Crystal, Symmetry, Case, Method, Remark, Result, experiment
Gd8MnAl7O24, P-1, (201) surface, r²SCAN, -, surface energy σ 1.5 J/m², -
monoclinic Al13Ir4(010) surface, C2/m, -, r²SCAN, -, surface energy σ 1.3 J/m², -
orthorhombic SnRu2, Pnma, -, r2SCANh, -, atomic volume 15 Å^3/atom, -
zinc oxide, -, -, DD-RSH-CAM, -, computed band gap energy Eg from DD-RSH-CAM 3.95 eV, band gap 3.3 eV (298 K)
orthorhombic Pt3CaBa2O6, Fmmm, -, r²SCAN, -, heat of formation -1.9 eV atom⁻¹, -
trigonal Ru16TiBi7O48, P-31m, -, HSE06, -, computed electronic band gap 0.3 eV, -
Sc5As4Te, Immm, interstitial Br, r²SCAN, with the framework broken, binding energy of a single interstitial Br atom -2.96 eV, -
CrNbO4, Pbcn, -, r²SCAN, -, maximum on-site magnetic moment 2.33 μB; magnetization 0.00 T; energy of the lowest non-ferromagnetic order relative to the ferromagnetic state -42 meV per magnetic atom, -
orthorhombic PtSr4, Cmce, -, r²SCAN, -, atomic volume 46 Å^3/atom, -
monoclinic AgGeSiP3(010) surface, Cm, -, RPBE, -, ΔE_ads(NH3) at the RPBE level -1.08 eV, -
SnMoF5, C2/c, -, r2SCAN+U, -, atomic volume 15 Å^3/atom, -
Heusler SnPd2Sc(110) surface, -, -, RPBE, -, ΔE_C (RPBE) 2.561 eV; ΔE_ads(CH3) at the RPBE level 0.85 eV; RPBE adsorption energy difference ΔE_C − ΔE_CH3 1.71 eV, -
orthorhombic Sn4Rh3(011) surface, Pnma, -, r²SCAN, -, surface energy σ 1.0 J/m², -
rhombohedral Zr5CN4, R-3m, -, r²SCAN, -, modulus of rigidity 163 GPa; Young's modulus E 404 GPa, -
WO2ClF, Cc, -, r2SCAN+D4, -, crystal density 5.12 g/cm^3; decomposition energy (negative if stable) 19 meV per atom, -
rhombohedral CdHgTeSe, R3m, -, HSE06+D3, -, atomic volume 31 Å^3/atom, -